Computed values

PBE gives a (100)-oriented surface of platinum palladium silicide PtPdSi2 in Pmn21 (thickness t = 10.6 Å) (remark: doubtful: it includes the strain energy of another functional's geometry) a surface energy σ of 1.39 J/m². MACE-MPA-0 (machine-learned potential) predicts that a neutral zinc vacancy (VZn) in thiospinel ZnCo2S4 (supercell size: 28 atoms, reference: pure elements) has a formation energy of 1.65 eV. PBEsol predicts that Ge1 Si10 Sn1 in Cm has a bulk modulus of 85 GPa. PBE0 predicts that magnesium incorporated on the gallium sublattice (MgGa) in ordered In0.25Ga0.25Al0.5N in Pm (1-in-4 replacement) (remark: doubtful) has a net spin magnetic moment per cell of 0.000 Bohr magnetons and a maximum spin magnetic moment on a single atom of 0.000 Bohr magnetons. LDA gives cobalt incorporated on the copper sublattice (Co_{Cu}) (site 2 of 2) in potassium copper vanadium selenide KCu2VSe4 in Ama2 (with 25% cobalt) a calculated energy gap between occupied and unoccupied states of 0.000 eV. r2SCAN predicts that the (100) surface of Mg5CdO6 in C2/m (13.9 Å film) has a VBM depth below vacuum of 4.58 eV. PBE predicts that the scandium copper sulfide ScCuS2 in P3m1 (remark: doubtful: it includes the strain energy of another functional's geometry) has a ΔEf of -1.29 eV per atom. r2SCAN predicts that a (001)-oriented surface of lautite (CuAsS) (thickness t = 8.0 Å) (remark: doubtful: it includes the strain energy of another functional's geometry) has a surface energy σ of 1.08 J/m². PBE+D3(BJ) gives ordered BeCd0.5Zn0.5TeSe in Cm (remark: doubtful) a harmonic mean of the directional hole effective masses of 0.340 m_e. PBEsol gives a neutral oxygen vacancy (VO) in zinc-blende CdO (O-rich limit, 32-atom supercell) a formation energy of 2.36 eV. r2SCAN predicts that Ge2 N4 Sn1 in P21/m has a shortest interatomic distance of 1.832 Å. PBEsol+D3(BJ) predicts that an Al3 As3 Ga1 In2 P3(010) slab in Cm (thickness t = 6.1 Å) (remark: doubtful: it includes the strain energy of another functional's geometry) has a surface energy σ of 1.08 J/m². r2SCAN+rVV10 predicts that a (100)-oriented surface of lanthanum iridium silicide LaIrSi3 in I4mm (thickness t = 4.3 Å) (remark: doubtful: it includes the strain energy of another functional's geometry) has a surface energy σ of 1.57 J/m². HSE06 predicts that the (10-11) surface of CaMg2Sb2 in P-3m1 (17.7 Å film) has an E_vac − E_CBM of 3.78 eV. r2SCAN gives the (10-10) surface of Nb2AlC MAX phase in P63/mmc (10.8 Å film) a WF of 4.06 eV. PBE+D3(BJ) gives ordered AgBr0.25Cl0.25I0.5 in I4mm a conduction-band effective mass of 0.21 m_e. SevenNet-0 (machine-learned potential) gives an ordered W0.25Mo0.75(010) slab in Cmmm (thickness t = 8.9 Å) a surface energy σ of 2.70 J/m². HSE06 predicts that an ordered Mg2Si0.5Ge0.5(11-20) slab in R-3m (thickness t = 9.0 Å) has a VBM depth below vacuum of 4.03 eV. LDA predicts that a neutral Zn-on-Mg antisite in MgCdZnTe3 in P3m1 (24-atom cell, from the pure elements) has a formation energy of 1.25 eV. PBE+D3 gives Si4C3Ge in Cm (remark: doubtful: it includes the strain energy of another functional's geometry) a ΔEf of 0.20 eV per atom. PBE predicts that intermetallic Ni3Al4 in C2/m has a ΔEf of -0.38 eV per atom. PW91 gives a clinopyroxene MgGeO3(001) slab in C2/c (thickness t = 7.6 Å) an E_vac − E_CBM of 4.53 eV. PBEsol gives the (100) surface of Mn2Cu3 in C2/m (11.0 Å film) a WF of 4.13 eV. PBE predicts that a slab cut parallel to the (100) plane of intermetallic Ag2NiSn (around 9 Å in thickness, indices relative to the ordered structure's axes, outermost Ni exchanged for Au) has a D(E) averaged from about 0.2 eV below to about 0.2 eV above EF of 0.431 states/eV per atom.